1. Ca4Cu2Ag5 (space group P2/m): r²SCAN unscreened Drude plasma energy 4.50 eV, minimum unscreened plasma energy over polarizations 4.15 eV, lowest-energy plasmon 9.62 eV, Q_LSP (−ε′/ε″) at 633 nm 1.1, total solar absorptance of an opaque surface 30 %, VLT (10 nm film) 41 %
2. CaBi2O5 (space group Cmcm): r²SCAN ε_2^inter(0.5 eV) 5.3, ε_2^inter(0.75 eV) 4.6, ε_2^inter(1 eV) 2.0, ε_2^inter(1.25 eV) 1.3, ε_2^inter(1.5 eV) 0.73, ε_2^inter(2 eV) 0.21
3. C12H13NO6 (space group P-1): HSE calculated lowest direct bandgap 3.73 eV, calculated band gap with SOC 3.68 eV
4. BaFeSn3 (space group I4mm): r²SCAN ΔE_f -0.26 eV/atom
5. RbFeS2 (space group C2/c): r²SCAN+rVV10 average QTAIM atomic volume of Rb 27.8 Å3, average QTAIM atomic volume of Fe 11.5 Å3, average QTAIM atomic volume of S 32.5 Å3
6. YNi3Cu2 (space group P6/mmm): r²SCAN ⟨q_Bader⟩(Y) 1.76 e, ⟨q_Bader⟩(Ni) -0.38 e, ⟨q_Bader⟩(Cu) -0.31 e
7. SrCaFe(PO4)2 (space group P-1): r²SCAN+U modulus of the calcium nuclear quadrupole coupling e²Qq/h 2.35 MHz, maximum calcium nuclear quadrupole resonance (NQR) frequency 0.473 MHz, iron electric field gradient (V_zz) 15.1 ×10²¹ V/m², (V_xx − V_yy)/V_zz at the Fe site 0.35
8. Rb4I3Br (space group Cmmm): r²SCAN+rVV10 V/N 46.5 A^3/atom
9. SrCuAg (space group P-6m2): r²SCAN ΔE_f -0.14 eV/atom
10. C6H17Cl3GeO2P2 (space group P-1): r²SCAN+rVV10 E_hull 10 meV per atom, cohesive energy of the solid 3.98 eV/atom, volumetric mass density 1.70 g/cm^3
11. Mg2Au9 (space group C2/m): r²SCAN d_NN(Au–Au) 2.85 angstrom, shortest Mg–Au bond length 2.85 angstrom
12. CaMg4Ag (space group Pmma): r²SCAN volume-normalized absorption cross section of a small nanosphere in water (400–700 nm) 14 μm²/μm³, volume-normalized absorption cross section of a small nanosphere in water (700–1350 nm) 3.7 μm²/μm³